V2MoTaGeSi [Pm] by PET-OMat-S (machine-learned potential) -> bulk modulus B 191 GPa